Computed values

LDA predicts that BeZnSe2 [Pmc21] has an electron effective mass of 0.16 electron masses.

PBEsol gives tetragonal Ba₂CdSe₂F₂ [P-4m2] ([100]–[001] shear strain: +2.4%) an electron effective mass of 0.29 electron masses.

r2SCAN gives 21R-SiC (at 6 GPa) an electron effective mass of 0.48 electron masses. Measurements on SiC (phase not stated) at ambient pressure find an electron mass of 0.6 m_e (mean value).

LDA gives Pb2Hg2SSe3 [Cm] (remark: doubtful: the gap is so narrow that the bands may be inverted) an electron effective mass of 0.18 electron masses.

HSE06+D3(BJ) predicts that C3H3IN2O3 [P21/m] (remark: doubtful) has an electron effective mass of 6.10 electron masses.

r²SCAN+D3(BJ)-ATM predicts that C6Cl6 [P21/c] (-0.5% biaxial strain in the (100) plane) has an electron effective mass of 0.81 electron masses.

LDA predicts that trigonal InAl₃SbAs₃ [P3m1] (remark: doubtful: the gap is so narrow that the bands may be inverted) has an electron effective mass of 0.05 electron masses.

GAM gives monoclinic GeClBr [C2/m] (at 4 GPa) an electron effective mass of 0.43 electron masses.

PBEsol gives monoclinic Li₃CrH₆ [C2/m] (remark: doubtful) an electron effective mass of 1.32 electron masses.

TASK gives monoclinic Rb₂CaZn₂S₄ [C2/m] an electron effective mass of 0.54 electron masses.

LDA predicts that MgZn2F6 [P-31m] has an electron effective mass of 0.46 electron masses.

PBEsol gives monoclinic Hf₂ZrTiO₈ [C2/m] (biaxially strained by +0.5% in the (001) plane) (remark: doubtful) an electron effective mass of 1.06 electron masses.

r²SCAN+D3(BJ) gives triclinic C₁₁H₁₇NO₃ [P1] (uniaxially strained by -1.5% along [001]) (remark: doubtful) an electron effective mass of 4.79 electron masses.

HSE06 predicts that monoclinic AgGaSe₂O₈ [C2/m] (uniaxially strained by +1.2% along [001]) has an electron effective mass of 0.42 electron masses.

r2SCAN gives monoclinic LiIn₂Se₃I [Cm] an electron effective mass of 0.24 electron masses.

PBEsol predicts that Cs2NiBrCl5 [I4mm] (remark: doubtful) has an electron effective mass of 0.97 electron masses.

LAK gives Zn2CdO3 [Cmc21] an electron effective mass of 0.16 electron masses.

EV93 predicts that rhombohedral Ag₆TeO₆ [R-3] has an electron effective mass of 0.59 electron masses.

HSE06+D3 gives CdI2-type SiS₂ (at 2 GPa) an electron effective mass of 0.36 electron masses.

r²SCAN+D3(BJ) gives trigonal HfTiS₄ [P-3m1] an electron effective mass of 1.10 electron masses.

PBEsol gives trigonal SrBi₂O₆ [P-31m] an electron effective mass of 0.37 electron masses.

rev-vdW-DF2 predicts that monoclinic CdN₆ [P2₁/c] (same cell size and shape as ZnN₆) has an electron effective mass of 2.15 electron masses.

r2SCAN gives monoclinic LaInTeSe [Pm] an electron effective mass of 0.53 electron masses.

r2SCAN predicts that orthorhombic BaSrGe₄O₆ [Amm2] has an electron effective mass of 0.34 electron masses.

HSEsol gives cubic CO₂ [Pa-3] (at 0.5 GPa) an electron effective mass of 0.70 electron masses.

r2SCAN predicts that orthorhombic CdPb₂ZnO₄ [Imm2] (at 5 GPa) has an electron effective mass of 0.62 electron masses.

rSCAN predicts that orthorhombic SnBr₂ [Pnma] (uniaxially strained by -1.5% along [001]) has an electron effective mass of 0.55 electron masses.

HSE06+D3 gives POF [P21] (+1.2% uniaxial strain along [001]) an electron effective mass of 1.31 electron masses.

PBEsol+D3(BJ) gives monoclinic C₂₂Br₁₄ [C2/m] an electron effective mass of 1.34 electron masses.

LDA gives monoclinic C₂H₆Cd [P2₁/c] an electron effective mass of 0.76 electron masses.

LDA gives tetragonal Ca₃SiO₅ [I4/mcm] an electron effective mass of 1.21 electron masses.

TASK gives LiSr2AuO4 [P4/mmm] (+1% biaxial strain in the (001) plane) an electron effective mass of 1.49 electron masses.